Computed values

At the r2SCAN level, an In atom (bonded to 4 O and 1 H; to 6 O without the defect; 1.95 Å from the defect) at an O vacancy holding two H (charge 0; as two H on metals; the missing O was bonded to 2 In and 1 Ga; nearest metals Ga at 1.9 Å, In at 2.0 Å, In at 2.1 Å, In at 3.4 Å and In at 3.8 Å) in amorphous indium gallium oxide with an atomic In:Ga ratio of 2:1 (remark: such values missed their lab check, which had only other elements; a learned potential made the glass; the structure isn't a minimum in HSE06; includes a lasting rearrangement of the glass) shows a quadrupole coupling C_Q of ¹¹⁵In of -273 MHz and a field-gradient asymmetry η of 0.25.

According to HSE06 on r2SCAN geometries, an In atom (bonded to 5 O at 2.04 to 2.30 Å) in amorphous indium zinc oxide with an atomic In:Zn ratio of 2:1 (pristine structure from quench run 3) (remark: such values missed their lab check, which had only other elements; a learned potential made the glass) has a quadrupole coupling C_Q of ¹¹⁵In of -198 MHz.

According to HSE06 on r2SCAN geometries, an In atom (bonded to 4 O and 1 H; to 5 O without the defect; 2.07 Å from the defect) at an O vacancy holding two H (charge 0; as two H on metals; the missing O was bonded to 1 In, 1 Ga and 1 Zn; nearest metals Ga at 1.8 Å, Zn at 1.9 Å, In at 2.2 Å, Ga at 3.2 Å and Ga at 3.5 Å) in amorphous oxide with a metal composition of In:Ga:Zn = 3:2:1 (remark: such values missed their lab check, which had only other elements; a learned potential made the glass) has a quadrupole coupling C_Q of ¹¹⁵In of -190 MHz.

According to HSE06 on r2SCAN geometries, an In atom (bonded to 6 O; 2.60 Å from the defect) at interstitial H (charge -1; as a hydroxyl; nearest metals In at 2.6 Å, In at 2.8 Å, In at 2.8 Å, In at 2.8 Å and In at 2.8 Å) in amorphous In-Zn oxide (In:Zn = 5:1) (remark: such values missed their lab check, which had only other elements; a learned potential made the glass; it may ionize in a larger cell; metals trap two of the electrons, and in HSE06 such forms are almost never as stable as charge +1; includes a lasting rearrangement of the glass; the sign means little, as η is near 1) has a quadrupole coupling C_Q of ¹¹⁵In of 225 MHz.

At the LAK on r2SCAN geometries level, an In atom (neighbours O at 2.08, 2.09 and 2.16 Å; H at 1.73 Å; nearest metal In at 3.35 Å; 1.73 Å from the defect) at an O vacancy holding one H (charge +1; as H on metal; the missing O was bonded to 4 In; nearest metals In at 2.0 Å, In at 2.5 Å, In at 2.6 Å, In at 3.4 Å and In at 4.2 Å) in amorphous oxide with a metal composition of In:Ga:Zn = 10:1:1 (remark: such values missed their lab check, which had only other elements; a learned potential made the glass) shows a quadrupole coupling C_Q of ¹¹⁵In of -394 MHz and a field-gradient asymmetry η of 0.66.

At the HSE06 on r2SCAN geometries level, an In atom (bonded to 5 O; to 6 O without the defect; 2.55 Å from the defect) at an O vacancy with one H 3.9 Å away (charge -1; as H on metal; the missing O was bonded to 1 In and 3 Zn; the metals nearest to the vacant site are In at 1.7 Å, Zn at 1.8 Å, In at 2.4 Å, In at 2.5 Å and Zn at 3.2 Å) in amorphous indium zinc oxide with an atomic In:Zn ratio of 1:2 (remark: such values missed their lab check, which had only other elements; a learned potential made the glass; it may ionize in a larger cell; metals trap two of the electrons, and in HSE06 such forms are almost never as stable as charge +1; includes a lasting rearrangement of the glass) shows a quadrupole coupling C_Q of ¹¹⁵In of 271 MHz.

According to LAK on r2SCAN geometries, an In atom (bonded to 6 O; 3.71 Å from the defect) at interstitial H (charge -1; as H on metal; nearest metals Zn at 1.7 Å, In at 1.9 Å, Zn at 2.9 Å, Zn at 3.3 Å and Zn at 3.4 Å) in amorphous indium zinc oxide with an atomic In:Zn ratio of 1:1 (remark: such values missed their lab check, which had only other elements; a learned potential made the glass; usually not the lowest form at this charge; includes a lasting rearrangement of the glass) has a quadrupole coupling C_Q of ¹¹⁵In of 71 MHz.

According to HSE06 on r2SCAN geometries, an In atom (bonded to 6 O; to 7 O without the defect; 2.53 Å from the defect) at an O vacancy (charge 0; the missing O was bonded to 2 In and 2 Ga; nearest metals Ga at 1.5 Å, Ga at 1.7 Å, In at 2.5 Å, In at 2.7 Å and In at 3.6 Å) in amorphous indium gallium oxide with an atomic In:Ga ratio of 3:1 (remark: such values missed their lab check, which had only other elements; a learned potential made the glass) has a quadrupole coupling C_Q of ¹¹⁵In of 234 MHz.

According to r2SCAN, an In atom (bonded to 5 O; 2.89 Å from the defect) at an O vacancy (charge 0; the missing O was bonded to 2 In and 1 Ga; nearest metals Ga at 1.6 Å, In at 1.7 Å, In at 2.7 Å, In at 2.9 Å and Ga at 3.4 Å) in amorphous indium gallium oxide with an atomic In:Ga ratio of 1:2 (remark: such values missed their lab check, which had only other elements; a learned potential made the glass) has a quadrupole coupling C_Q of ¹¹⁵In of 194 MHz and a field-gradient asymmetry η of 0.86.

At the HSE06 on r2SCAN geometries level, an In atom (bonded to 5 O; 3.60 Å from the defect) at an O vacancy holding one H (charge +1; as H on metal; the missing O was bonded to 1 Ga and 2 Zn; nearest metals Ga at 1.8 Å, Zn at 1.9 Å, Zn at 2.1 Å, Zn at 2.9 Å and Ga at 3.3 Å) in amorphous oxide with a metal composition of In:Ga:Zn = 2:1:3 (remark: such values missed their lab check, which had only other elements; a learned potential made the glass) shows a quadrupole coupling C_Q of ¹¹⁵In of -232 MHz.

According to HSE06 on r2SCAN geometries, an In atom (bonded to 6 O; 3.39 Å from the defect) at an O vacancy with one H 3.3 Å away (charge -1; as H on metal; the missing O was bonded to 3 In; the metals nearest to the vacant site are In at 1.4 Å, In at 1.9 Å, In at 2.3 Å, In at 3.1 Å and In at 3.8 Å) in amorphous In₂O₃ (remark: such values missed their lab check, which had only other elements; a learned potential made the glass; metals trap two of the electrons, and in HSE06 such forms are almost never as stable as charge +1) has a quadrupole coupling C_Q of ¹¹⁵In of 287 MHz.

According to r2SCAN, an In atom (bonded to 4 O at 2.06 to 2.09 Å) in amorphous oxide with a metal composition of In:Ga:Zn = 4:1:1 (pristine structure from quench run 7) (remark: such values missed their lab check, which had only other elements; a learned potential made the glass) has a quadrupole coupling C_Q of ¹¹⁵In of -164 MHz and a field-gradient asymmetry η of 0.87.

At the LAK on r2SCAN geometries level, an In atom (bonded to 6 O; to 5 O without the defect; 3.71 Å from the defect) at an O vacancy holding one H (charge -1; as H on metal; the missing O was bonded to 2 In and 1 Ga; nearest metals In at 2.0 Å, Ga at 2.2 Å, In at 2.3 Å, In at 3.4 Å and Ga at 3.6 Å) in amorphous In-Ga-Zn oxide (In:Ga:Zn = 3:1:1) (remark: such values missed their lab check, which had only other elements; a learned potential made the glass; metals trap two of the electrons, and in HSE06 such forms are almost never as stable as charge +1) shows a quadrupole coupling C_Q of ¹¹⁵In of 290 MHz.

According to LAK on r2SCAN geometries, an In atom (bonded to 6 O; to 7 O without the defect; 2.60 Å from the defect) at interstitial H (charge +1; as a hydroxyl; nearest metals In at 2.6 Å, In at 2.6 Å, In at 2.6 Å, Zn at 2.7 Å and Zn at 3.0 Å) in amorphous InGaZnO4 (cooled at 3 K/ps) (remark: such values missed their lab check, which had only other elements; a learned potential made the glass) has a quadrupole coupling C_Q of ¹¹⁵In of -151 MHz.